First-principles data

At the r²SCAN level, WMo2Fe (Cmmm) shows an imaginary part of the dielectric constant due to interband transitions at 0.5 eV of 93, an imaginary part of the dielectric constant due to interband transitions at 0.75 eV of 66, an imaginary part of the dielectric constant due to interband transitions at 1 eV of 53, an imaginary part of the dielectric constant due to interband transitions at 1.25 eV of 40, an imaginary part of the dielectric constant due to interband transitions at 1.5 eV of 33 and an imaginary part of the dielectric constant due to interband transitions at 2 eV of 28.
At the r²SCAN level, ScZr2Al (Cmcm) shows an imaginary part of the dielectric constant due to interband transitions at 0.5 eV of 66, an imaginary part of the dielectric constant due to interband transitions at 0.75 eV of 40, an imaginary part of the dielectric constant due to interband transitions at 1 eV of 35, an imaginary part of the dielectric constant due to interband transitions at 1.25 eV of 37, an imaginary part of the dielectric constant due to interband transitions at 1.5 eV of 28 and an imaginary part of the dielectric constant due to interband transitions at 2 eV of 21.
At the r²SCAN level, Sc4AgGa3 (P4/mmm) shows an imaginary part of the dielectric constant due to interband transitions at 3 eV of 13 and an imaginary part of the dielectric constant due to interband transitions at 5 eV of 8.6.
At the r²SCAN level, LaMgPd2P2 (P-3m1) shows an imaginary part of the dielectric constant due to interband transitions at 3 eV of 9.5 and an imaginary part of the dielectric constant due to interband transitions at 5 eV of 8.2.
According to r²SCAN, LaCu2Ga (P63/mmc) has an imaginary part of the dielectric constant due to interband transitions at 3 eV of 7.8 and an imaginary part of the dielectric constant due to interband transitions at 5 eV of 6.1.
At the r²SCAN level, Y2TaIr4Ga3 (P-4m2) shows an imaginary part of the dielectric constant due to interband transitions at 3 eV of 12 and an imaginary part of the dielectric constant due to interband transitions at 5 eV of 9.1.
At the r²SCAN level, Sr2PtP3 (Fmmm) shows an imaginary part of the dielectric constant due to interband transitions at 0.5 eV of 9.2, an imaginary part of the dielectric constant due to interband transitions at 0.75 eV of 23, an imaginary part of the dielectric constant due to interband transitions at 1 eV of 9.7, an imaginary part of the dielectric constant due to interband transitions at 1.25 eV of 9.0, an imaginary part of the dielectric constant due to interband transitions at 1.5 eV of 10 and an imaginary part of the dielectric constant due to interband transitions at 2 eV of 14.
According to r²SCAN, Hf5Ge4 (P6_3/mcm) has an imaginary part of the dielectric constant due to interband transitions at 3 eV of 14 and an imaginary part of the dielectric constant due to interband transitions at 5 eV of 12.
At the r²SCAN level, Hf2NiPdCu2In2 (P-4m2) shows an imaginary part of the dielectric constant due to interband transitions at 0.5 eV of 19, an imaginary part of the dielectric constant due to interband transitions at 0.75 eV of 26, an imaginary part of the dielectric constant due to interband transitions at 1 eV of 32, an imaginary part of the dielectric constant due to interband transitions at 1.25 eV of 30, an imaginary part of the dielectric constant due to interband transitions at 1.5 eV of 25 and an imaginary part of the dielectric constant due to interband transitions at 2 eV of 13.
According to r²SCAN, Y5Cu2Au3Al15 (I4mm) has an imaginary part of the dielectric constant due to interband transitions at 0.5 eV of 25, an imaginary part of the dielectric constant due to interband transitions at 0.75 eV of 50, an imaginary part of the dielectric constant due to interband transitions at 1 eV of 30, an imaginary part of the dielectric constant due to interband transitions at 1.25 eV of 33, an imaginary part of the dielectric constant due to interband transitions at 1.5 eV of 32 and an imaginary part of the dielectric constant due to interband transitions at 2 eV of 26.
According to r²SCAN, Zr4TaIn3 (I4/mmm) has an imaginary part of the dielectric constant due to interband transitions at 3 eV of 16 and an imaginary part of the dielectric constant due to interband transitions at 5 eV of 9.7.
At the r²SCAN level, Co3Ir (Imm2) shows an imaginary part of the dielectric constant due to interband transitions at 3 eV of 18 and an imaginary part of the dielectric constant due to interband transitions at 5 eV of 6.4.
According to r²SCAN, Ti2Ni3Pd3 (Pmmm) has an imaginary part of the dielectric constant due to interband transitions at 3 eV of 24 and an imaginary part of the dielectric constant due to interband transitions at 5 eV of 7.2.
According to r²SCAN, CaScSi2 (Amm2) has an imaginary part of the dielectric constant due to interband transitions at 3 eV of 15 and an imaginary part of the dielectric constant due to interband transitions at 5 eV of 8.8.
According to r²SCAN+rVV10, Ba4NTe2 (I4/mmm) has an imaginary part of the dielectric constant due to interband transitions at 3 eV of 2.3 and an imaginary part of the dielectric constant due to interband transitions at 5 eV of 5.9.
At the r²SCAN level, Ru2AuGa3 (P4/mmm) shows an imaginary part of the dielectric constant due to interband transitions at 3 eV of 11 and an imaginary part of the dielectric constant due to interband transitions at 5 eV of 11.
At the r²SCAN level, HfPdAuGa (F-43m) shows an imaginary part of the dielectric constant due to interband transitions at 3 eV of 9.3 and an imaginary part of the dielectric constant due to interband transitions at 5 eV of 13.
At the r²SCAN level, Pd3Ag8 (C2/m) shows an imaginary part of the dielectric constant due to interband transitions at 0.5 eV of 60, an imaginary part of the dielectric constant due to interband transitions at 0.75 eV of 32, an imaginary part of the dielectric constant due to interband transitions at 1 eV of 9.7, an imaginary part of the dielectric constant due to interband transitions at 1.25 eV of 6.7, an imaginary part of the dielectric constant due to interband transitions at 1.5 eV of 8.3 and an imaginary part of the dielectric constant due to interband transitions at 2 eV of 10.
According to r²SCAN, LaAg2In3 (Immm) has an imaginary part of the dielectric constant due to interband transitions at 0.5 eV of 83, an imaginary part of the dielectric constant due to interband transitions at 0.75 eV of 59, an imaginary part of the dielectric constant due to interband transitions at 1 eV of 49, an imaginary part of the dielectric constant due to interband transitions at 1.25 eV of 46, an imaginary part of the dielectric constant due to interband transitions at 1.5 eV of 37 and an imaginary part of the dielectric constant due to interband transitions at 2 eV of 20.
According to r²SCAN, ZrPd6Zn5 (Cmmm) has an imaginary part of the dielectric constant due to interband transitions at 3 eV of 16 and an imaginary part of the dielectric constant due to interband transitions at 5 eV of 6.8.
According to r²SCAN, Mn6CoRh (P4/mmm) has an imaginary part of the dielectric constant due to interband transitions at 0.5 eV of 22, an imaginary part of the dielectric constant due to interband transitions at 0.75 eV of 17, an imaginary part of the dielectric constant due to interband transitions at 1 eV of 22, an imaginary part of the dielectric constant due to interband transitions at 1.25 eV of 35, an imaginary part of the dielectric constant due to interband transitions at 1.5 eV of 42 and an imaginary part of the dielectric constant due to interband transitions at 2 eV of 33.
According to r²SCAN, Mg9In2Ga (P4/mmm) has an imaginary part of the dielectric constant due to interband transitions at 0.5 eV of 57, an imaginary part of the dielectric constant due to interband transitions at 0.75 eV of 28, an imaginary part of the dielectric constant due to interband transitions at 1 eV of 41, an imaginary part of the dielectric constant due to interband transitions at 1.25 eV of 61, an imaginary part of the dielectric constant due to interband transitions at 1.5 eV of 34 and an imaginary part of the dielectric constant due to interband transitions at 2 eV of 15.
At the r²SCAN level, Ru3PtGa4 (Pmmm) shows an imaginary part of the dielectric constant due to interband transitions at 0.5 eV of 56, an imaginary part of the dielectric constant due to interband transitions at 0.75 eV of 33, an imaginary part of the dielectric constant due to interband transitions at 1 eV of 16, an imaginary part of the dielectric constant due to interband transitions at 1.25 eV of 10, an imaginary part of the dielectric constant due to interband transitions at 1.5 eV of 9.6 and an imaginary part of the dielectric constant due to interband transitions at 2 eV of 14.
At the r²SCAN level, MnCoCuZn (F-43m) shows an imaginary part of the dielectric constant due to interband transitions at 3 eV of 12 and an imaginary part of the dielectric constant due to interband transitions at 5 eV of 6.2.